Compound & Symmetry & System & Functional & Result \\
\hline
magnesium oxide (Mg₂O) & No. 11 & - & r2SCAN meta-GGA & formation energy from the elements -1.9 eV per atom \\
Mn₃O₁₂Si₄ & No. 2 & - & r²SCAN+U+rVV10 & volumetric mass density 3.44 g/cm3; formation energy ΔE_cp relative to the most competing phases 35 meV per atom \\
yttrium tin vanadium sulfide (YSnVS₅) & No. 11 & - & r²SCAN+rVV10 & calculated bandgap 0.1 eV \\
GeHf₂O₅ & No. 62 & spin-unpolarized & r²SCAN+rVV10 & formation energy from the elements -3.1 eV per atom \\